Calculated properties

* zinc-blende InP (F-43m), Ag on In's site, in its lowest form at each charge: DD-r²SCAN trap level E_t − E_v (-/0) 0.38 eV, pressure coefficient of the energy separation from the VBM up to the (0/-1) level 0 meV/GPa, d(E_C − E_T)/dp, 0/-1 level 88 meV/GPa
* P42/nmc tetragonal Hf0.5Zr0.5O2:(Al,H), Al on 6.25% of cation sites, H on 3.12% of anion sites, zero pressure, one Hf15Zr15Al2O62H2 SQS: HSE06 on r²SCAN+rVV10 geometries (remark: not checked against measurements; the tetragonal cell is distorted, and is tetragonal only on average) theoretical band-gap energy (counting any defect levels) 5.60 eV
* Ru (P63/mmc, hexagonal), cleavage along a (0001) plane doped with Ta at Ru sites, 7.9 Ta atoms/nm² (1 per 2 primitive surface cells), charge-neutral supercell, cleaved between atomic layers 2.13 Å apart: r²SCAN+rVV10 on r²SCAN geometries (remark: the same calculation in r2SCAN missed its lab check) change in relaxed work of separation per Ta atom (bulk-to-surface segregation energy, negative if embrittling) -0.12 eV, relative change in relaxed cleavage energy compared with the pristine crystal -2.3 %
* amorphous indium-gallium oxide (1:5 In:Ga), O atom (bonded to 3 Ga; to 1 In and 3 Ga without the defect; 3.42 Å from the defect) at an O vacancy with two H 4.2 and 7.2 Å away (charge +2; as one H on metal and a hydroxyl; the missing O was bonded to 3 Ga; the metals nearest to the vacant site are Ga at 1.9 Å, Ga at 2.2 Å, Ga at 2.3 Å, Ga at 3.0 Å and Ga at 3.0 Å): r²SCAN (remark: not checked against measurements; a learned potential made the glass; without the cell's charged background, about 0.2 eV higher per unit of positive charge; with the core hole its sign may differ) O 1s XPS binding energy shift (initial-state approximation) referenced to the mean of all O sites in the defect-free film 0.49 eV, defect-induced initial-state shift in the O 1s binding energy of the same atom 0.05 eV
* interstitial O at the (11-21)[1-100] symmetric tilt grain boundary in hcp Ti, 0.25 nm² of GB area per O atom, stretched perpendicular to the GB plane at 0 K, in-plane lattice parameters fixed, bicrystal of 36 sites, 5.1 Å minimum width, GBs 13 Å apart, strain measured from the undoped bicrystal length, tension taken as positive: r²SCAN (remark: a lower structure of the boundary may exist; the cell's two boundaries interact; the boundary hardly binds this guest, so it's unlikely to reach this coverage; a rearranged structure's, as it has already given way in part) stress along the loading direction at 30% strain 17.9 GPa
* Ga vacancy near the interface of Al2O3 on the Ga-terminated surface of GaAs(001), interface 1, upper (001) surface of GaAs, cation-terminated, adjoining Al2O3: site 0.8 Å within GaAs, bonded to 2 As + 2 O: r²SCAN (remark: one site in one model; shallow levels aren't counted; includes a wider rearrangement of the stack) lowest-energy charge state with the Fermi level at the GaAs valence band edge 1 e, stable charge q at the GaAs conduction-band edge Fermi level position -1 e
* interstitial H near the interface of SiO2 on relaxed Si0.25Ge0.75(001), 2.8 Å from interface 2 in a-SiO2, bonded to 1 Ge for q = +1 and to 1 H for q = -1: HISS (remark: one site in one model; the defect moves or rebonds away from this site; its depth differs with its charge; the same calculation in HSE06 missed its lab check) +1/0 CTL relative to the Si0.25Ge0.75 VBM 0.42 eV
* Si3H8 adsorbed on (111)-oriented, Ni/Si-terminated NiSi after prior adsorption of 6.9 Cl atoms per nm², periodic surface cell of 1.16 square nanometres: r²SCAN+rVV10//rev-vdW-DF2 (remark: the same calculation in rev-vdW-DF2 missed its lab check on clean surfaces; an adsorbed state may be short-lived) energy of adsorption (negative = exothermic) -0.62 eV
* Y2O3(111) (bixbyite, Ia-3, fluorinated surface, 3.1 F/nm²), ligand transfer F* + SiHCl(CH3)2 → Cl* + SiHF(CH3)2, which hands Cl to a top Y atom (originally bonded to 3 O and 3 F), in-plane supercell area: 1.94 nm2: RPBE//r²SCAN+rVV10 (remark: not checked against measurements) energy change of reaction, separated reactants to products after desorption -0.15 eV, reaction energy from the separated reactants to the adsorbed products, before desorption -0.12 eV, energy change on desorption of the gaseous product -0.03 eV
* exchange reaction RuOF4(g) + SiH2Cl2(g) → RuOClF3(g) + SiH2ClF(g): r²SCAN-D4 on a saddle from the learned potential OrbMol-v2 (remark: not checked against measurements; DFT didn't confirm this saddle) electronic energy of the transition structure in step 1 of the 2-step singlet mechanism referenced to the isolated reactants 7.8 kJ mol⁻¹
* the reaction CH3OH* → CH3* + OH* on Ir(111) precovered with 3.1 acac per nm², 1.61 nm² cell, acac: acetylacetonate: harmonic transition-state theory on rev-vdW-DF2 (remark: this method missed its lab check on clean surfaces' barriers; the layer has a lower arrangement that the search missed; the search may have missed a lower arrangement of the layer; only an estimate, as no saddle converged) log₁₀ of the forward rate constant k_f (s⁻¹) at 200 °C -3.8, log₁₀ of the forward rate constant k_f (s⁻¹) at 300 °C -1.2, log₁₀ of the forward rate constant k_f (s⁻¹) at 400 °C 0.6, log10 γ (reaction probability per gas-phase collision with the surface, no blocking by the layer, 300 °C) -13.5
* amorphous indium-zinc oxide (1:2 In:Zn), O atom (bonded to 4 Zn; 2.64 Å from the defect) at an O vacancy with one H 2.5 Å away (charge -1; as H on metal; the missing O was bonded to 1 In and 3 Zn; the metals nearest to the vacant site are In at 1.6 Å, Zn at 1.8 Å, Zn at 1.8 Å, Zn at 2.1 Å and In at 3.4 Å): r²SCAN (remark: such values missed their lab check; a learned potential made the glass; it may ionize in a larger cell; metals trap two of the electrons, and in HSE06 such forms are almost never as stable as charge +1) NQCC C_Q for ¹⁷O -1.89 MHz, quadrupolar asymmetry 0.36
* 4 Be_Sr in 16-formula-unit wurtzite SrO, one quasi-random structure, cell and atomic positions fully optimized: LDA (remark: not checked against measurements; the wurtzite cell is probably only metastable; the wurtzite cell's phonons weren't tested) energy relative to the B1 phase 94.6 meV per formula unit
* wurtzite GaN, P–Li defect pair (PN–LiGa), charge -1, spin 1/2, about C3v symmetry, nucleus: P with 3 Ga at 2.24 Å and 1 Li at 2.37 Å, part of the defect and with the most spin: r²SCAN on HSE06 geometries (remark: the isotropic part lacks core polarization) isotropic ³¹P hyperfine coupling constant 595 MHz, ³¹P anisotropic hyperfine coupling constant b (A∥ = a + 2b) 181 MHz
* wurtzite AlN (P63mc, hexagonal), vanadium dopant on an Al site, charge -1, spin 3/2, about C1 symmetry, nucleus: Al with 4 N at 1.84 to 1.90 Å, 3.13 Å from the atom with the most spin: r²SCAN on HSE06 geometries ²⁷Al C_Q -3.87 MHz, Voronoi spin population of the atom 0.010 electrons
* trigonal LiNbO3, Au dopant on a Nb site (AuNb): r²SCAN (remark: the spin is unsure) unpaired-spin count for q = 0 0.0, unpaired-spin count for q = -2 0.0, unpaired-spin count for q = -3 1, unpaired-spin count for q = -4 0.0, Au local moment for q = -3 (PAW sphere) 0.49 μ_B
* Pd ad-cluster of 5 atoms on Ag(111), lowest total energy among the structures sampled, no cluster-surface reaction: r²SCAN+rVV10 (remark: this method missed its lab check; rests on an intact structure that is metastable against reacting with the surface) binding energy per atom relative to isolated adatoms (positive = bound) 0.55 eV, energy required to detach a single atom from the cluster onto the bare surface as an isolated adatom 0.81 eV, average binding energy per atom of the supported cluster, free-atom reference (positive = bound) 3.61 eV, E_frag (3 + 2 atoms, fragments adsorbed) 1.14 eV
* monoclinic HfO2 (P21/c, monoclinic), Sn–Sn defect pair (SnHf–SnHf), charge +1, spin 1/2, about C1 symmetry, nucleus: Hf with 7 O at 2.03 to 2.21 Å, 2.18 Å from the atom with the most spin: HSE (remark: the isotropic part lacks core polarization) isotropic component of the ¹⁷⁷Hf hyperfine tensor -16.4 MHz, axial part (A∥ − A_iso)/2 of the ¹⁷⁷Hf hyperfine tensor -0.68 MHz
* C2H5* → C2H4* + H* step on the (101) face of Al/Cu-terminated θ-CuAl2: RPBE//rev-vdW-DF2 barrier height from the adsorbed reactant to the transition state 1.42 eV
* Rh(hfac)(CO)2 adsorbed on Rh(111) precovered with 11.4 Al per nm², 1.57 nm² cell, hfac: hexafluoroacetylacetonate: RPBE//rev-vdW-DF2 (remark: the same calculation in rev-vdW-DF2 missed its lab check on clean surfaces; the surface itself rearranges; it may split as it lands; the layer has a lower arrangement that the search missed; the search may have missed a lower arrangement of the layer; it binds differently on the clean surface) shift in adsorption energy vs. the clean surface (positive if weaker) -2.86 eV
* amorphous In-Ga-Zn-O (In:Ga:Zn = 5:1:6), O atom (bonded to 2 In and 2 Zn; 3.04 Å from the defect) at an O vacancy holding one H (charge +1; as H on metal; the missing O was bonded to 3 In; nearest metals In at 2.1 Å, In at 2.3 Å, In at 2.5 Å, Zn at 3.4 Å and In at 3.5 Å): LAK on r²SCAN geometries (remark: such values missed their lab check; a learned potential made the glass; the sign means little, as η is near 1) NQCC C_Q for ¹⁷O 2.53 MHz
* HfOF2 in the amorphous phase, ligand transfer F* + AlCl(CH3)2 → Cl* + AlF(CH3)2, which hands Cl to a top Hf atom (originally bonded to 6 F), in-plane supercell area: 1.39 nm2: HSE06-D3(BJ)//r²SCAN+rVV10 (remark: not checked against measurements; one site of one small amorphous model) binding energy of the reactant on the surface before reaction (negative if bound) -2.00 eV, energy change of reaction, separated reactants to products after desorption 0.02 eV, reaction energy from the separated reactants to the adsorbed products, before desorption -2.04 eV, energy change on desorption of the gaseous product 2.07 eV
* the transition state of the gas-phase ligand exchange Ga(CH3)3 + BBr3 → Ga(CH3)2Br + BBr2CH3, singlet path: ωB97X-D3(BJ) breaking Ga–C bond length 2.04 Å, MBO of the breaking Ga–C bond 0.82, breaking B–Br bond length 1.96 Å, MBO of the breaking B–Br bond 1.13, r_Ga–Br (forming bond) 2.69 Å, forming-bond Ga-Br Mayer BO 0.24
* α-Al2O3 (R-3c, rhombohedral), Ge–Ga defect pair (GeAl–GaAl), charge 0, spin 1/2, about C3 symmetry, nucleus: Ge with 6 O at 1.97 to 2.12 Å, part of the defect and with the most spin: DD-PBE0 on HSE06 geometries (remark: this charge is never the stable one) ⁷³Ge quadrupolar coupling constant -13.0 MHz, Voronoi spin population of the atom 0.396 electrons
* glassy Hf2Si2O5N2, one He atom, most stable site in a single supercell, center 2.55 Å from the nearest unperturbed host atom, shortest guest–host distance d(He–O) = 2.59 Å, static: r²SCAN+rVV10 (remark: a learned potential made the glass; a structure isn't fully relaxed) Bader atomic charge Q(He) -0.02 e, Δr_max of the host atoms 0.03 Å, glass strain energy 0.00 eV
* NbAl3 (I4/mmm, tetragonal), N at an interstitial site (N_i), lowest-energy site, N coordinated by 5 Al and 1 Nb: r²SCAN lowest of the three local vibrational mode energies of N (host atoms fixed) 59 meV, second-lowest of the three local vibrational mode energies of N (host atoms fixed) 61 meV, energy of the highest of the three local vibrational modes of N in a frozen host lattice 61 meV
* aqueous Ge(OH)3-OGe(OH)3 + HF reaction (Ge–O cleavage, GeO2 cluster model), 6 extra explicit H2O, [etchant] = 1 M, associative pathway: ωB97M-V/SMD//B3LYP-D4 (remark: this method missed its lab check) ΔG(separated reactants → reactant complex) at 25 °C 12.6 kJ mol⁻¹, activation free energy from the separated reactants to the first transition state (Ge–F bond formation) at 25 °C 19.9 kJ mol⁻¹, free energy of intermediate 1 (adduct) at 25 °C with respect to the separated reactants 6.7 kJ mol⁻¹, ΔG of TS2 vs. separated reactants (H transfer, 25 °C) 10.1 kJ mol⁻¹, Gibbs free energy change from the separated reactants to the second intermediate, an adduct, at 25 °C 7.3 kJ mol⁻¹, Gibbs free energy change from the isolated reactants to transition state 3 (germanium–oxygen bond scission) at 25 °C 14.8 kJ mol⁻¹
* La,Ta-codoped polar orthorhombic Hf0.5Zr0.5O2 (Pca2₁) with 6.25% La and 6.25% Ta on the cation sites, (001)-oriented film at 0% epitaxial strain, biaxial, one Hf14Zr14La2Ta2O64 special quasirandom structure, uniform switching through the t-phase: HSE06 on r²SCAN+rVV10 geometries (remark: not checked against measurements; probably an upper bound) ferroelectric switching energy barrier 41.5 meV per formula unit
* a-SiO2 terminated by OH at an areal density of 4.1 nm⁻², band of the C-H stretch of CH bonded to two C and Ru (4 modes per cell) at the reacting site before the step O-H* + O-Ru(EtCp)* → (O)2Ru* + EtCpH (earlier: Ru(EtCp)(dmpd) binds at O-H and loses dmpd as Hdmpd; dmpd = 2,4-dimethylpentadienyl), slab model with a cell area of 1.5 nm²: r²SCAN+rVV10 (remark: such values missed their lab check in r2SCAN+rVV10; one small patch, and a learned potential made the glass) harmonic vibrational frequency (intensity-weighted average) 3210 cm^-1, anharmonicity-corrected wavenumber (Morse model) 3083 cm^-1, ω_harm (D in place of H) 2378 cm^-1
* 4H-SiC (P63mc, hexagonal), Sc–P defect pair (ScSi–PSi), 4H polytype, charge +1, spin 1/2, on the quasi-cubic site of Si and the quasi-cubic site of Si, about C1 symmetry, nucleus: Sc with 5 C at 2.09 to 2.93 Å, part of the defect, 2.15 Å from the atom with the most spin: r²SCAN on HSE06 geometries Voronoi spin population of the atom 0.106 electrons
* amorphous In-Zn oxide (In:Zn = 1:3), O atom (of a hydroxyl; neighbours Zn at 2.03 Å (which has 5 O), In at 2.23 Å (5 O); H at 0.977 Å; 0.98 Å from the defect) at two interstitial H from a split H2 (charge 0; as one H on metal and a hydroxyl; the metals nearest to either H are Zn at 1.6 Å, Zn at 1.7 Å, Zn at 2.5 Å, Zn at 2.5 Å and In at 2.7 Å): r²SCAN ΔSCF (remark: a learned potential made the glass; includes a lasting rearrangement of the glass) ΔE_B(O 1s) with respect to the pristine-film O average 1.03 eV
* regular Si-N bond in the near-interface region between nitrided SiO2 and the polar faces of 4H-SiC, 0.3 Å into the amorphous SiO2 from interface 1, the Si face, (0001), of 4H-SiC against nitrided SiO2, total charge 0, reaction: Si-N + NH3 → Si-NH2 + H-N: r²SCAN (remark: one path at one site in one model; more than one step, with one saddle converged; not checked against measurements) activation energy of the forward reaction 3.03 eV, E_TS − E_FS 0.83 eV